{"compound": "Mg3MoN4", "space_group": "Pmn2_1", "method": "PBEsol", "remark": "doubtful", "harmonic average of the effective mass of holes over crystal directions [m0]": 1.662}
{"compound": "Hf7Ni6", "space_group": "R-3m", "method": "HSE06", "formation enthalpy [eV atom⁻¹]": -0.26}
{"compound": "Ba2HgP2", "space_group": "Cmc21", "method": "PET-OMAD-S (machine-learned potential)", "lowest zone-centre optic mode frequency (negative when imaginary) [cm⁻¹]": 36.48}
{"compound": "NiPtSi2", "space_group": "Pmc2_1", "method": "SevenNet-l3i5 (machine-learned potential)", "mean atomic volume [Å³ per atom]": 13.7}